Computed values

r2SCAN-D4//ωB97X-D3(BJ) gives the entrance-channel complex of the protolysis WCl₅(g) + HN(CH₃)₂(g) → W(N(CH₃)₂)Cl₄(g) + HCl(g) (spin multiplicity 2) (remark: not checked against measurements; strong spin-orbit coupling is left out) a ΔH(298 K) relative to separated reactants of -123.9 kJ/mol.

LDA on PBEsol geometries predicts that randomly placed Al atoms on Rh sites in RhAl (Pm-3m) (6.1 per 100 lattice sites, or 12% of the Rh sites) has a N(EF) of 0.39 states/(eV atom).

r2SCAN+rVV10 gives the reaction O-H* + RuO4 → O-RuO3(OH)* on amorphous TiO₂ with 4.1 OH/nm² (1.46 nm² periodic slab model) (remark: not checked against measurements; one patch of a glass that a learned potential made) a ΔE_rxn (separated reactants → adsorbed products) of 0.04 eV.

DFT-r2SCAN predicts that a freestanding [010]-oriented nanowire, 0.86 nm in diameter, of orthorhombic PtSi (#62) (14-atom Pt₇Si₇ repeat unit) (remark: partly reconstructed from the ideal cut) has a N(EF) of 0.391 states/(eV atom).

harmonic transition-state theory on RPBE//rev-vdW-DF2 predicts that the reaction SiF3N(CH3)2* → SiF2N(CH3)2* + F* on Mo/Si-terminated tetragonal MoSi2(110) (remark: DFT didn't follow the whole path) has a log₁₀(k_−1/s⁻¹), reverse step, per site with θ = 1 for each reacting adsorbate, T = 300 °C of 3.0 and a log10 of the reactive sticking coefficient at 300 °C of -15.5.

binary-encounter-Bethe (BEB) theory on Hartree-Fock orbitals with an ωB97M-V threshold gives gaseous RuH(CO)4 (name: tetracarbonylhydridoruthenium) (remark: not checked against measurements; Hartree-Fock's electronic state may differ from DFT's) a peak total electron-impact ionisation cross-section of 14.9 Å² and a peak position of the electron-impact ionization cross section of 94 eV.

DFT-PBEsol predicts that a pseudomorphic Mo overlayer on V(100) (remark: the same calculation in r2SCAN+rVV10 missed its lab check on wetting) has a film growth energy per atom for ML 1 with unstrained bulk metal as the reference (negative sign = wetting) of 0.23 eV, a formation energy per atom of monolayer 2 relative to the unstrained bulk metal of 0.16 eV, a formation energy per atom of monolayer 3 relative to the unstrained bulk metal of 0.22 eV, a γ(1 ML/substrate) − γ(bare substrate), with μ_metal = E_bulk of 0.43 J/m2, a first-layer binding energy per atom with respect to isolated gas-phase atoms (positive if bound) of 6.89 eV and a subsurface burial energy of the first monolayer, per atom (negative if burial is favored) of -0.20 eV.

rev-vdW-DF2//PBE0-D3(BJ) gives the gas-phase reaction Al(CH3CH(CH3)O)Cl2 → AlCl2 + CH3CH(CH3)O (remark: not checked against measurements) a molar reaction enthalpy at 298 K of 443.7 kJ/mol.

r2SCAN+rVV10 gives HfI4 adsorbed on amorphous WO3 with 4.1 OH per nm² (a model of tungsten's native oxide) (1.46 nm² cell) (remark: not checked against measurements; one patch of a glass that a learned potential made) a ΔE_ads for the molecularly adsorbed state (negative = stable) of -1.28 eV.

RPBE//rev-vdW-DF2 gives Al(CH3)3 adsorbed on Al-terminated θ-CuAl2(001) precovered with 2.2 hfac per nm² (1.83 nm² cell, hfac: hexafluoroacetylacetonate) (remark: the same calculation in rev-vdW-DF2 missed its lab check on clean surfaces; the layer rearranges into a lower form than its reference; the search may have missed a lower arrangement of the layer) a ΔE_ads (negative for stable adsorption) of 0.22 eV.

transition-state theory on optB88-vdW//r2SCAN+rVV10 predicts that the reaction [C2H3O2]* + Ru(EtCp)(dmpd) → dmpd* + [C2H3O2]Ru(EtCp) (Ru(EtCp)(dmpd) = (2,4-dimethylpentadienyl)(ethylcyclopentadienyl)ruthenium) at a full inhibitor layer of acetic acid (bound by AcOH + OH* → C2H3O2* + H2O; 0.7 per nm²) on methyl-terminated amorphous SiO₂ with residual OH (2.8 Si-CH₃ and 1.4 OH per nm²), a model of SiOCH (10 Pa gas pressure, 1.45 nm² cell) (remark: not checked against measurements; a higher saddle may lie on the way; from a constrained structure, not a true saddle; one patch of a glass that a learned potential made; the slab may have a lower form; with estimated vibrations) has a base-10 logarithm of the per-site net rate in s⁻¹ at 150 °C, assuming no competing reactions of -38.4, a base-10 logarithm of the per-site net rate in s⁻¹ at 250 °C, assuming no competing reactions of -31.4 and a base-10 logarithm of the per-site net rate in s⁻¹ at 350 °C, assuming no competing reactions of -26.7.

r2SCAN-D4/SMD//B3LYP-D4 predicts that the reaction H₂O₂ + Ga(OH)₂(AsH₂)(H₂O) → H₂O + Ga(OH)₂(OAsH₂)(H₂O) in aqueous solution (purely implicit solvation in pure water, undissociated molecules at 1 M) (remark: checked against only a few measurements) has a Gibbs free energy of reaction at 25 °C of -298.9 kJ/mol.

HSE06 on r2SCAN geometries predicts that an In atom (bonded to 6 O; 3.47 Å from the defect) at an O vacancy holding one H (charge +1; as H on metal; the missing O was bonded to 2 Ga and 1 Zn; nearest metals Ga at 1.7 Å, Zn at 1.9 Å, Ga at 2.1 Å, Ga at 2.9 Å and In at 3.5 Å) in amorphous In-Ga-Zn-O (In:Ga:Zn = 1:3:2) (remark: such values missed their lab check, which had only other elements; a learned potential made the glass) has a ¹¹⁵In NQCC (C_Q) of 321 MHz.

PBE0-D3(BJ)//ωB97X-D3(BJ) gives the reactant complex of the gas-phase reaction Hf(CH3)2Cp2 + Si(OH)2(OSiH3)2 → Hf(OSi(OH)(OSiH3)2)(CH3)2Cp + CpH (singlet; second reactant: a molecular model of a geminal silanol; surface modeled: silica) (remark: not checked against measurements) a ΔH(298 K) relative to separated reactants of -29.4 kJ/mol.

DFT-PBEsol predicts that random substitution of platinum by aluminum in cubic PtAl (#198) (concentration 12% on the platinum sublattice, 6.2 per 100 sites overall) has a density of 11.4 g/cm³ and a volume change relative to the perfect crystal with the same number of lattice sites (uncertainty at least 0.5 percentage points) of 1.9 %.

DFT-HSE06 predicts that the Σ5 (001) twist grain boundary in diamond-cubic Ge (remark: not checked against measurements) has an ideal work of separation of 1.59 J/m2.

r2SCAN+rVV10//rev-vdW-DF2 gives the decomposition of chemisorbed or physisorbed CH₂NH to surface-bound CHNH and H on Ni/Si-terminated NiSi(111) (remark: not checked against measurements) a reaction energy for separately adsorbed reactants and products of 0.06 eV.

DFT-PBEsol gives pseudomorphic Zn on Zr(0001) (remark: the same calculation in r2SCAN+rVV10 missed its lab check on wetting) a film growth energy per atom for ML 1 with unstrained bulk metal as the reference (negative sign = wetting) of -0.21 eV, a formation energy per atom of monolayer 2 relative to the unstrained bulk metal of 0.04 eV, a formation energy per atom of monolayer 3 relative to the unstrained bulk metal of 0.05 eV, a γ(1 ML/substrate) − γ(bare substrate), with μ_metal = E_bulk of -0.38 J/m2, a first-layer binding energy per atom with respect to isolated gas-phase atoms (positive if bound) of 1.79 eV and a subsurface burial energy of the first monolayer, per atom (negative if burial is favored) of 0.27 eV.

ωB97M-V//ωB97X-D3(BJ) predicts that the gas-phase dissociation AlCl2(SMe)⁻ → AlCl2⁻ + SMe (remark: not checked against measurements) has an energy of dissociation at 0 K of 2.35 eV.

ωB97M-V/C-PCM//B3LYP-D4 predicts that the aqueous cleavage of the Si-O bond of SiF3-OSi(NH2)3 (a cluster model of silicon oxynitride) by water (helped by H3PO4) (3 further explicit waters, etchant at 1 mol/L, associative path) (remark: this method missed its lab check) has a relative Gibbs energy of the pre-reactive complex (25 °C, separated reactants as zero) of 14.6 kJ/mol, a G(first intermediate, adduct) − G(separated reactants) at 25 °C of -2.7 kJ/mol, a free energy of the second transition state (formation of the Si–O bond) relative to the isolated reactants at 25 °C of 19.4 kJ/mol, a Gibbs free energy of the second intermediate (adduct) relative to the separated reactants at 25 °C of -9.1 kJ/mol, a G_rel of the 3rd intermediate (adduct, T = 25 °C, zero at isolated reactants) of -16.4 kJ/mol and a Gibbs free energy of the fourth intermediate (adduct) relative to the separated reactants at 25 °C of 10.2 kJ/mol.

r2SCAN-D4//ωB97X-D3(BJ) gives the gas-phase dissociative ionization e⁻ + SiH3(OMe) → SiH3⁺ + OCH3 + 2 e⁻ (remark: not checked against measurements) a minimum energy thermochemically required for the reaction at 0 K of 12.68 eV.

r2SCAN+rVV10 gives graphene-supported Rh_4 cluster (most stable horizontal arrangement) a d_min(Rh-Rh) in the cluster of 2.54 Å, a shortest distance to a surface C atom of 2.10 Å, a Bader net charge on the supported cluster (positive = electron-deficient) of 0.54 e, a μ_spin(cluster), Hirshfeld of 5.6 μ_B and a metal–support adhesion energy of the whole cluster, with the free cluster held in its adsorbed shape (positive if bound) of 2.61 eV.

HSE06 (partly with r2SCAN force constants) + T-matrix and Boltzmann transport predicts that substitutional antimony on the gallium site (Sb_Ga) in rhombohedral ZnInGaO₄ (#160) (ordered model, q = +2, n_def = 1×10²⁰ cm⁻³, without phonon-carrier scattering) (remark: the same calculation in r2SCAN missed its lab check on dopants that give free carriers; the defect's scattering is probably a little low; the real, disordered material conducts heat much less well) has a lattice thermal conductivity perpendicular to the c axis at 300 K of 24.5 W/m·K and a c-axis lattice thermal conductivity κL at 300 K of 18.4 W/m·K.

DFT-r2SCAN gives a silicon vacancy defect (Vac_Si) in orthorhombic HfSi₂ (#63) (Si 4c site with nearest-neighbor Si at 2.58 Å) a relaxation volume V_rel calculated with a supercell of 216 lattice sites of -2.9 Å3 and a shortest vacancy–Si distance of 2.55 Å.

transition-state theory on HSE06-D3(BJ)//r2SCAN+rVV10 gives the reaction PH3(g) → PH2* + H* (dissociative adsorption; PH2 goes to the Ge atom and H to the Sn atom) at the two atoms of one dimer (bare Ge and bare Sn) on hydrogen-passivated (2×1) reconstruction of the germanium (001) surface, outside the reaction site (2.56 nm² simulation cell) (remark: r2SCAN+rVV10 missed its lab check on barriers) a lg(r/s⁻¹) per free surface site, gas → TS, 1 Torr, 300 °C of 2.2, a lg(r/s⁻¹) per free surface site, gas → TS, 1 Torr, 400 °C of 2.2, a lg(r/s⁻¹) per free surface site, gas → TS, 1 Torr, 500 °C of 2.2, a log10 of the surface reaction rate constant in s⁻¹, starting from the adsorbed state, at 300 °C of 3.3, a log10 of the surface reaction rate constant in s⁻¹, starting from the adsorbed state, at 400 °C of 4.6 and a log10 of the surface reaction rate constant in s⁻¹, starting from the adsorbed state, at 500 °C of 5.6.

optB88-vdW//r2SCAN+rVV10 gives the reaction APTES → Si(OEt)2(C3H8N)* + OEt* (APTES = (3-aminopropyl)triethoxysilane) on bare W(110) surface (1.13 nm² periodic slab model) (remark: r2SCAN+rVV10 missed its lab check on barriers) an energy of the transition state with respect to the separated reactants of -2.57 eV and a largest step barrier relative to a minimum on the path of 0.16 eV.

rev-vdW-DF2 gives the reaction Rh(EtCp)(chd)(g) + 39/4 O2(g) → Rh(s) + C6H6(g) + 7 CO2(g) + 11/2 H2O(g) (chd: 1,3-cyclohexadiene) (remark: this method missed its lab check, putting depositions too far uphill) an electronic energy of reaction of -40.76 eV, a reaction free energy ΔG(T = 200 °C, pi = 1 bar for each gas) of -42.31 eV, a reaction free energy ΔG(T = 300 °C, pi = 1 bar for each gas) of -42.67 eV and a reaction free energy ΔG(T = 400 °C, pi = 1 bar for each gas) of -43.04 eV.

r2SCAN-D4/SMD//B3LYP-D4 with 12 explicit outer waters gives the aqueous equilibrium [AgCl2]⁻ + Cl⁻ + H2O ⇌ [AgCl3(H2O)]²⁻ (remark: the same calculation in ωB97M-V/SMD missed its lab check; the method's mean absolute error on like measurements is 1.9 log units) a log₁₀ K_bind (25 °C) of -2.9.

scalar-relativistic Hartree-Fock gives an isolated system of one neutral sodium atom and one neutral potassium atom (lowest electronic state found, classical scattering, repulsive part of the potential, vs. center-of-mass energy) (remark: not checked against measurements) a diffusion cross-section Q⁽¹⁾ at E = 100 eV of 2.99 Å², a diffusion cross-section Q⁽¹⁾ at E = 300 eV of 1.50 Å², a diffusion cross-section Q⁽¹⁾ at E = 1000 eV of 0.686 Å² and a diffusion cross-section Q⁽¹⁾ at E = 3000 eV of 0.278 Å².

HSE06 ΔSCF on r2SCAN+rVV10 geometries gives a Ge atom (in GeH3; bonded to 3 H, and to Si of the surface) of reacted GeH4 (split into GeH3 (on Si) and H (on Si)) on pristine p(2×2)-reconstructed Si(100) with buckled dimers (adsorbed at an areal density of 0.85/nm²) (remark: not checked against measurements; a 3p hole stands in for the 3d one; other products may be lower) a germanium 3d5/2 core-electron binding energy shift (ΔCEBE) from Ge bonded to 4 H in gaseous GeH₄ of -1.74 eV.

scalar-relativistic r2SCAN gives an isolated system of one neutral yttrium atom and one neutral cadmium atom (in the lowest electronic state located) a highest occupied molecular orbital (HOMO) energy at r = 1.3 Å of -3.32 eV, a highest occupied molecular orbital (HOMO) energy at r = 1.4 Å of -3.26 eV, a highest occupied molecular orbital (HOMO) energy at r = 1.5 Å of -3.13 eV, a highest occupied molecular orbital (HOMO) energy at r = 1.6 Å of -3.77 eV, a highest occupied molecular orbital (HOMO) energy at r = 1.8 Å of -3.69 eV and a highest occupied molecular orbital (HOMO) energy at r = 2 Å of -3.66 eV.

HSE06 on r2SCAN geometries gives a Zn atom (bonded to 4 O at 1.97 to 2.07 Å) in amorphous In-Ga-Zn-O (In:Ga:Zn = 4:2:3) (quenched, defect-free, sample ID 5) (remark: such values missed their lab check; a learned potential made the glass) a ⁶⁷Zn quadrupole coupling C_Q (eQV_zz/h) of -10.6 MHz.